Within ωB97M-V on a saddle from the learned potential OrbMol-v2, the gas-phase abstraction PtF6 + SiH3 → PtF5 + SiH3F (remark: not checked against measurements; DFT didn't confirm this saddle; strong spin-orbit coupling is left out) is found to have a ΔE$_{el}$(TS) vs. isolated reactants for the S = 1/2 path of -493.3 kJ mol⁻¹.
the gas-phase protolysis RhCp(CO)2 + HCl → RhCl(CO)2 + CpH was studied in PBE0-D3(BJ) on a saddle from the learned potential OrbMol-v2 (remark: not checked against measurements; DFT didn't confirm this saddle), where its saddle-point electronic energy on the singlet PES relative to the reactant asymptote equals 68.9 kJ mol⁻¹.
the oxidative addition reaction RhCl3 + HI → RhHCl3I in the gas phase was studied in PW6B95-D3(BJ) on a saddle from the learned potential OrbMol-v2 (remark: not checked against measurements; DFT didn't confirm this saddle; a ground state's spin is unsure), where its transition-state electronic energy relative to the separated reactants (triplet path) equals -7.4 kJ/mol.
the gas-phase protolysis Ni(CH2CHCH2)Cp + HCl → Ni(CH2CHCH2)Cl + CpH was studied in r2SCAN-D4 on a saddle from the learned potential OrbMol-v2 (remark: not checked against measurements; DFT didn't confirm this saddle), where its saddle-point electronic energy on the singlet PES relative to the reactant asymptote equals 50.3 kJ mol⁻¹.